[r2SCAN] TiMn3Au8 (Immm, #71): mean distance from Ti to its 10 nearest neighbours = 2.809 Å
[HSE06] ordered Hf1.5Ti0.5RuPtSb2 (C2, #5): mean distance from Ti to its 10 nearest neighbours = 2.941 Å, mean distance from Hf to its 10 nearest neighbours = 2.965 Å